Simulation summary

trigonal Ga3InSe2S2 (P3m1), at p = 4 GPa / PBE+D3(BJ) / average electron effective mass: 0.38 m₀
monoclinic ordered In0.5Al1.5O3 (C2/m) / LDA / average electron effective mass: 0.36 m₀
monoclinic Nb2TaK3O9 (Cm), ε_biax = +2% in the (100) plane, all other strains zero / GGA-PBE / average electron effective mass: 0.75 m₀
rhombohedral Cd3PbTe4 (R3m) / optB88-vdW / average electron effective mass: 0.16 m₀
tetragonal SnBaO2 (P4mm) / LDA / average electron effective mass: 0.42 m₀
trigonal GaScCu2O4 (P-31m) / WC / average electron effective mass: 0.58 m₀
rhombohedral AlGaIn2P4 (R3m), [11-20] axis strained uniaxially by +1.2% / GGA-PBE / average electron effective mass: 0.10 m₀
monoclinic VCl2 (C2/m) / LDA / average electron effective mass: 1.56 m₀
rhombohedral HfSc2SrO6 (R32) / GGA-PBEsol / average electron effective mass: 0.50 m₀
trigonal HgCd2MgS4 (P3m1) / revPBE / average electron effective mass: 0.13 m₀
cubic Ta2Zn2O7 (Fd-3m) / GGA-PBEsol / average electron effective mass: 0.28 m₀
hexagonal SbI3 (P63), [11-20] axis strained uniaxially by -1.2% / GLLB-SC / average electron effective mass: 0.49 m₀
orthorhombic AlScYN3 (Imm2) / mBJ (remark: doubtful) / average electron effective mass: 0.41 m₀
tetragonal InTlI2 (P4/mmm) / r2SCAN+rVV10 / average electron effective mass: 0.27 m₀
trigonal TiSi3O8 (P3) / GGA-PBE (remark: doubtful) / average electron effective mass: 4.41 m₀
HfS2, 2D slab / RPBE / average electron effective mass: 0.42 m₀
tetragonal TiZrCa2O6 (P4/mmm) / GGA-PBE / average electron effective mass: 0.62 m₀
trigonal ordered CdS0.5Se0.5 (P3m1), ε_biax = +2.25% in the (11-20) plane, all other strains zero / PBE+D3(BJ) / average electron effective mass: 0.09 m₀
hexagonal diamond Si, (10-10) plane strained biaxially by -0.5% / GGA-PBE / average electron effective mass: 0.28 m₀; vs expt.: unstrained Si (phase not stated): electron mass = 0.19 m_e (lowest value of the anisotropic mass)
monoclinic ordered Sn0.5Si0.5O2 (C2), (010) plane strained biaxially by +2.4% / GGA-PBE / average electron effective mass: 0.64 m₀
monoclinic ordered Ga0.5Al0.5As (Cm), [100] axis strained uniaxially by +1.6% / TPSS / average electron effective mass: 0.08 m₀
orthorhombic CrInO3 (Pna21) / GGA-PBE / average electron effective mass: 0.35 m₀
rhombohedral AlGaO3 (R3), (0001) plane strained biaxially by +2% / PBE+D3 / average electron effective mass: 0.31 m₀
ScAlO3 (Imma) / GGA-PBEsol / average electron effective mass: 1.62 m₀